## Hf$_{3}$Ta$_{2}$NbC$_{6}$ in P$\bar{1}$, triclinic, neutral Nb$_{\mathrm{Hf}}$ center (site 1 of 2), 24-atom simulation cell
MS-B86bl results
DOS within ~0.4 eV of E$_{F}$: 0.281 states/eV per atom

## WSe6ICl6 in P-1, P substituting for Se (site 3 of 3), 1 in 12
SOGGA results
DOS within ~0.4 eV of E$_{F}$: 0.531 states/eV per atom

## CaAlSi in I4$_{1}$md, tetragonal, Ge$_{\mathrm{Si}}$ center, 1 in every 10 substituted
r2SCAN+SOC results
DOS within ~0.4 eV of E$_{F}$: 0.334 states/eV per atom

## Sr$_{2}$AuGa$_{4}$Ge$_{3}$ in P$\bar{4}$m2, tetragonal, Cd$_{\mathrm{Au}}$ center, 1 in every 4 substituted
optPBE-vdW results
DOS within ~0.4 eV of E$_{F}$: 0.314 states/eV per atom